{"compound": "nickel disilicide", "system": "B-steps, running along a close-packed direction with triangular microfacets, on the (111) surface, fluorite structure, unreconstructed, terrace ending in a whole Si-Ni-Si layer, one layer high, from the vicinal (221) surface with terraces 11.0 Å wide, second lowest-energy edge termination in PBEsol at midway chemical potentials, whose least coordinated atom is Ni with 4 neighbours, with 1 fewer Si atom per period than the crystal and its terraces would have", "method": "DFT (PBEsol)", "remark": "rough, as it depends on the slab's thickness; such dipoles came out smaller than the few measured ones", "step dipole moment per period (positive if it lowers the work function) [D]": -0.159}
{"compound": "Mo(NH₂)(OH)* → Mo(NH)(OH)* + H* on the Mo/N-terminated β-Mo₂N(001) surface", "method": "optB88-vdW//rev-vdW-DF2", "remark": "this method puts whole depositions too far uphill; the program warned about an electronic state", "reaction energy (each species adsorbed separately) [eV]": -0.08}
{"compound": "YIrGe2", "space_group": "Immm", "system": "r2SCAN structure, axes a < b < c", "method": "hybrid DFT (HSE06)", "product ρλ of resistivity and mean free path (constant mean free path, along a) [×10⁻¹⁶ Ω m²]": 13.4, "product ρλ of resistivity and mean free path (constant mean free path, along b) [×10⁻¹⁶ Ω m²]": 55.8, "product ρλ of resistivity and mean free path (constant mean free path, along c) [×10⁻¹⁶ Ω m²]": 44.8, "product ρλ of resistivity and mean free path (constant mean free path, from the conductivity's mean over directions) [×10⁻¹⁶ Ω m²]": 26.1}
{"compound": "polar orthorhombic (space group No. 29) HfO₂ co-substituted with La (6.25% of cation sites) and Sc (6.25% of cation sites) plus compensating O-site vacancies (3.12% of O sites)", "system": "fully relaxed, one Hf₂₈La₂Sc₂O₆₂ SQS, lowest unconstrained polarization switching pathway found for 32 f.u.", "method": "DFT (r2SCAN)", "remark": "not checked against measurements", "switching barrier [meV per formula unit]": 42.2}
{"compound": "amorphous gallium-zinc oxide (1:1 Ga:Zn)", "system": "O atom (bonded to 2 Ga and 1 Zn; 2.97 Å from the defect) at an O vacancy (charge 0; the missing O was bonded to 2 Ga and 1 Zn; nearest metals Zn at 1.6 Å, Ga at 1.6 Å, Ga at 2.7 Å, Zn at 3.7 Å and Ga at 3.7 Å)", "method": "DFT (r2SCAN)", "remark": "not checked against measurements; a learned potential made the glass; with the core hole its sign may differ", "initial-state O 1s binding-energy shift (relative to its element's mean in the defect-free film) [eV]": -0.02, "initial-state O 1s binding-energy shift (relative to the same atom without the defect) [eV]": -0.24}
{"compound": "clean Ru(0001) surface", "system": "reaction Ru(tmm)(CO)3 → Ru(tmm)(CO)2* + CO* (Ru(tmm)(CO)3 = tricarbonyl(trimethylenemethane)ruthenium) at a full inhibitor layer of trimethoxy(propyl)silane (bound by Si(nPr)(OMe)3 → SiC6H15O3* + ½ H2; 1.9 per nm²), cell footprint 1.57 nm², gas pressure set to 10 Pa", "method": "transition-state theory on optB88-vdW//r2SCAN+rVV10", "remark": "not checked against measurements; from a constrained structure, not a true saddle; the inhibitors move aside, over an unknown barrier; the top may be a constrained point on the way into the layer; with estimated vibrations", "log10 of the net rate per site in s⁻¹, ignoring competing reactions (150 °C)": -8.4, "log10 of the net rate per site in s⁻¹, ignoring competing reactions (250 °C)": -7.1, "log10 of the net rate per site in s⁻¹, ignoring competing reactions (350 °C)": -6.2}
{"compound": "amorphous gallium-zinc oxide (1:5 Ga:Zn)", "system": "Zn atom (bonded to 4 O; 3.05 Å from the defect) at interstitial H (charge +1; as a hydroxyl; nearest metals Zn at 2.4 Å, Zn at 2.5 Å, Zn at 2.5 Å, Zn at 2.6 Å and Zn at 2.6 Å)", "method": "HSE06 on r2SCAN geometries", "remark": "such values missed their lab check; a learned potential made the glass", "quadrupole coupling C_Q of ⁶⁷Zn [MHz]": -19.2}
{"compound": "freestanding HfO₂ membrane with (100) faces and 6 cation layers, derived from the cubic Fm-3m polymorph", "system": "symmetry-restricted, without adsorbates", "method": "r2SCAN+rVV10", "remark": "not checked against measurements; keeps its phase only while its symmetry is held", "mean cation Bader charge in cation layer 1 (counted from the surface, mean of both faces) [e]": 2.55, "mean cation Bader charge in cation layer 2 (counted from the surface, mean of both faces) [e]": 2.69, "mean cation Bader charge in cation layer 3 (counted from the surface, mean of both faces) [e]": 2.69}
{"compound": "quartz (silica)", "space_group": "P3₂21, no. 154", "system": "cadmium atom occupying a silicon lattice site (CdSi), charge -2, atom: O with 1 Si at 1.56 Å and 1 Cd at 2.12 Å, 2.1 Å from the defect", "method": "PBEsol ΔSCF on r2SCAN geometries", "remark": "such values missed their lab check", "core-level O 1s binding-energy shift (relative to the perfect crystal) [eV]": -4.21}
{"compound": "amorphous InGaZnO₄ with a low mass density of 5.24 g cm⁻³", "system": "O atom (neighbours Ga at 1.92 Å (which has 4 O), In at 2.16 Å (4 O), In at 2.37 Å (6 O), Zn at 2.37 Å (4 O); 2.19 Å from the defect) at an O vacancy (charge +2; the missing O was bonded to 1 In and 2 Ga; nearest metals Ga at 1.9 Å, Ga at 2.0 Å, In at 2.6 Å, In at 3.0 Å and Zn at 3.5 Å)", "method": "DFT (r2SCAN)", "remark": "such values missed their lab check; a learned potential made the glass", "quadrupole coupling C_Q of ¹⁷O [MHz]": -3.92, "field-gradient asymmetry η": 0.47}
{"compound": "bare Cu(111) surface versus the β-Si₃N₄(0001) surface with 6.0 OH per nm² and 6.0 NH per nm²", "system": "initial uptake of Hf(NO3)4 with no inhibitor, P_prec = 10 Pa", "method": "transition-state theory on rev-vdW-DF2//r2SCAN+rVV10 (no better than guessing on published processes)", "remark": "this method missed its lab check on sticking probabilities; first steps on ideal surfaces, not a film's selectivity; the slab has a lower form; this approach missed its lab check on selectivity; uptake on Cu(111) may be too high; uptake on hydroxylated Si3N4 may be too high", "log10 of the uptake rate on Cu(111) over that on hydroxylated Si3N4 (250 °C)": 3.1, "log10 of the uptake rate on Cu(111) over that on hydroxylated Si3N4 (350 °C)": 3.7}
{"compound": "gas-phase reaction Cu(dmamp) → Cu + dmamp", "system": "dmamp: 1-dimethylamino-2-methyl-2-propoxo", "method": "r2SCAN-D4//PBE0-D3(BJ)", "remark": "not checked against measurements", "bond dissociation enthalpy at 298 K [kJ/mol]": 279.7}
{"compound": "aqueous half-reaction [CuBr(H2O)4]⁺ + e⁻ ⇌ [CuBr(H2O)3] + H2O", "method": "r2SCAN-D4/SMD//B3LYP-D4 with 12 explicit outer waters", "remark": "the method's mean absolute error on like measurements is 0.30 V", "standard reduction potential vs SHE [V]": 0.16}
{"compound": "AlI(ads) on Al₃Sc(111) with Al/Sc termination", "method": "rev-vdW-DF2", "shortest bond from adsorbate Al to surface Al [Å]": 2.60, "Al-I bond length within the adsorbate [Å]": 2.52}
{"compound": "fluorinated silicate glass (SiOF) containing 7 at.% F (Si₃₆F₈O₆₈ cell)", "system": "one Ne atom, lowest-energy interstitial site of one cell, centre 2.92 Å from the nearest pristine host atom, shortest contact with the host Ne···O 2.94 Å", "method": "rev-vdW-DF2 on r2SCAN+rVV10 geometries", "remark": "not checked against measurements; the glass is a bond-switching model", "solution energy (from the free gas, negative if bound) [eV]": -0.09}
{"compound": "Mo on Nb's site in amorphous Ni60Nb40", "system": "mean over sites", "method": "RPBE on r2SCAN geometries", "remark": "not checked against measurements; a learned potential made the glass; only 2 sites gave a value; sites were chosen for an easy hop of the host's atom", "barrier to hop into a neighbouring Nb vacancy [eV]": 1.19}
{"compound": "Al2O3", "space_group": "R-3c", "system": "corundum-type structure, in tension along [2-1-10], other stresses relaxed", "method": "DFT (r2SCAN)", "distance between the Al-O neighbours that the load stretches most (at 12.5% tensile strain) [Å]": 2.064}
{"compound": "amorphous Si₃N₄ with 4.3×10¹⁴ cm⁻² NH₂ and 4.3×10¹⁴ cm⁻² NH", "system": "reaction N-H* + Hf(MeCp)2Me(OMe) → N-Hf(MeCp)2Me* + MeOH (Hf(MeCp)2Me(OMe) = methoxo(methyl)bis(methylcyclopentadienyl)hafnium) at a full inhibitor layer of butanal (bound by butanal → C4H8O*; 0.9 per nm²), 1.16 nm² surface unit cell", "method": "r2SCAN+rVV10", "remark": "one patch of a glass that a learned potential made; the slab has a lower form", "Bader charge of the reacting N atom at the transition state [e]": -1.79, "Bader charge of the reacting H atom at the transition state [e]": 0.57, "Bader charge of the reacting Hf atom at the transition state [e]": 2.26, "Bader charge of the reacting O atom at the transition state [e]": -1.23}
{"compound": "amorphous multicomponent oxide with In, Ga and Zn cations in a mole ratio of 10:1:1", "system": "In atom (with a share of the trapped electrons; neighbours O at 2.07, 2.16, 2.25 and 2.55 Å; nearest metal Ga at 2.57 Å; 5.26 Å from the defect) at interstitial H (charge -1; as a hydroxyl; nearest metals In at 2.6 Å, Ga at 2.7 Å, In at 2.7 Å, In at 3.1 Å and Zn at 3.2 Å)", "method": "r2SCAN ΔSCF", "remark": "not checked against measurements; a learned potential made the glass; metals trap two of the electrons, and in HSE06 such forms are almost never as stable as charge +1; includes a lasting rearrangement of the glass; without the cell's charged background, about 0.2 eV higher per unit of positive charge", "core-level In 3d binding-energy shift (relative to its element's mean in the defect-free film) [eV]": -0.19}
{"compound": "zinc blende Al0.75Sc0.25N with Y on 2.08% of the cation sites", "system": "stress-free, one quasi-random Al35Sc12YN48 cell", "method": "DFT (LDA)", "remark": "not checked against measurements", "energy relative to the wurtzite phase [meV per formula unit]": 104.5}
{"compound": "gas-phase dissociative electron attachment e⁻ + PdMe2 → PdMe + CH3⁻", "method": "ωB97M-V//ωB97X-D3(BJ)", "remark": "not checked against measurements", "thermochemical threshold energy at 0 K [eV]": 1.96}
{"compound": "a shorted capacitor of wurtzite Al0.67Sc0.33N (0001) between Al(111) electrodes", "system": "8 cation planes thick, ordered alloy with zigzag chains of the rarer cation, fcc Al strained to fit the film, abrupt single-domain model, with 1/3 H added for each outermost cation at its top interface, polarized away from the top interface", "method": "r2SCAN+rVV10", "remark": "the same calculation in HSE06 missed its lab check; an electrode reconstructed", "electron barrier (interface that the polarization points away from) [eV]": 1.01, "electron barrier (interface that the polarization points toward) [eV]": 1.19, "hole barrier (interface that the polarization points away from) [eV]": 2.35, "hole barrier (interface that the polarization points toward) [eV]": 2.17}
{"compound": "O vacancy in the vicinity of the a-In₂O₃/a-HfO₂ interface", "system": "1.6 Å into the amorphous In2O3 from interface 2, total charge 0, reaction: the O vacancy + H2 → 2 H on its cations", "method": "hybrid DFT (HSE06)", "remark": "one path at one site in one model; may include a change elsewhere in the stack; not checked against measurements", "reverse barrier [eV]": 0.87}
{"compound": "Cl_Ti at the (101) twin boundary in C54 TiSi₂", "system": "most stable site, one solute atom per 0.80 nm², with a the shortest axis and c the longest", "method": "DFT (r2SCAN)", "shortest Cl-Si distance from the solute [Å]": 2.30, "shortest Cl-Ti distance from the solute [Å]": 2.51, "Bader charge of the Cl solute [e]": -0.91, "Voronoi volume of the Cl solute [Å³]": 15.6}